Computed values

Compound, Space group, Theory, Single-crystal elastic constant C44 [GPa], νH, Longitudinal sound velocity vl (polycrystalline) [km/s], vt (polycrystal) [km/s], Debye characteristic temperature from elastic data [K]
TaWN, "P31m, no. 157", MACE-MPA-0 (machine-learned potential), 116.4, 0.333, 4.984, 2.493, 354.1
Mg₃TiNi₄, "P4/mmm, no. 123", PET-OMat-S (machine-learned potential), 66.28, 0.315, 5.369, 2.788, 385.1
TiCo6Sn6, P6/mmm, SevenNet-0 (machine-learned potential), 35.99, 0.363, 4.730, 2.196, 291.8
ordered Mg₀.₈Zn₀.₂Se, "R3m, no. 160", PET-OMat-S (machine-learned potential), 13.91, 0.338, 4.399, 2.177, 244.7